Calculated properties

diamond cubic silicon, nitrogen substitutional paired with an interstitial nitrogen atom, charge 0, C2 symmetry, local vibrational mode: the 2nd highest of 4, shared by the defect's N and N by r2SCAN meta-GGA => fractional contribution to the mode's kinetic energy from the defect's other nitrogen atom 0.39, mode kinetic energy fraction on one of the two defect N atoms 0.38, fraction of the mode's kinetic energy on a Si atom 1.77 Å from the defect's N atom 0.15, greater of the fractional contributions to the mode kinetic energy from the 2 Si neighbours 1.79 Å away from the N of the defect 0.04, mode KE fraction on one Si at 1.79 Å from defect N (lower of 2 values) 0.04, vibration angle from a ⟨110⟩ direction for the other defect N atom 22 °
intermediate complex in the ligand exchange AlH(CH3)2 + AlI3 → Al(CH3)2I + AlHI2 in the gas phase, singlet, with both the old and the new bonds by PW6B95-D3(BJ)//ωB97X-D3(BJ) (remark: not checked against measurements) => enthalpy minus the summed enthalpies of the isolated reactants, all at 298 K -143.6 kJ mol⁻¹
zinc blende GaN with Y on 8.33% of the cation sites, stress-free, one quasi-random Ga44Y4N48 cell by DFT (PBEsol) (remark: not checked against measurements) => energy relative to the wurtzite-type (B4) structure 22.9 meV per formula unit
cleavage of the Ge–Si bond by aqueous HF2⁻ in the GeH(SiH3)2-SiH3 cluster model of SiGe, 3 further explicit waters, etchant at 1 mol/L, direct path with no adduct by r²SCAN-D4/SMD//B3LYP-D4 (remark: this method missed its lab check; ωB97M-V's barriers for Ge and SiGe are far above those from measured etch rates) => ΔG‡(25 °C, largest rise from reactants or any earlier minimum) 165.4 kJ mol⁻¹, log10 k (Eyring, per bond, k in s⁻¹, 25 °C, 1 M etchant) -16.2
gas-phase dissociative electron attachment e⁻ + MoO2Cl(NEt2) → MoOCl(NEt2)⁻ + O by B2GP-PLYP-D3(BJ)//ωB97X-D3(BJ) (remark: not checked against measurements) => 0 K thermochemical threshold energy 5.63 eV
interstitial oxygen in amorphous InGaZnO4, at a site where it rests at charge 0 as a peroxide ion, with O bonded to Ga at 1.91 Å, Ga at 2.08 Å, and O bonded to Zn at 2.00 Å, In at 2.17 Å, Fermi level at the conduction band minimum, against ½O2 by HSE06 hybrid DFT (remark: a learned potential made the glass; not checked against measurements, and a related check on crystals missed; one site in one model; includes a lasting rearrangement of the glass) => energy of formation for charge state -2 -0.97 eV
gaseous GeHFCl, name: chlorofluorogermyl radical by B2GP-PLYP-D3(BJ)//ωB97X-D3(BJ) (remark: not checked against measurements) => vertical IE 9.65 eV, adiabatic IP 8.48 eV, vertical electron affinity (VEA) 1.99 eV, adiabatic electron affinity E_ea 2.80 eV, anion vertical detachment energy 3.37 eV
interstitial carbon at an asymmetric grain boundary in bcc molybdenum (Σ23, 40.5°, (5 -14 3)∥(-5 -13 6)), site ranked 34 of 82 from the most stable by a learned potential, 0.66 solute atoms per nm² by r2SCAN meta-GGA => minimum C-Mo internuclear distance 2.01 angstrom, carbon solute charge by Bader partitioning -1.57 e, Voronoi atomic volume at the carbon solute 9.8 Å3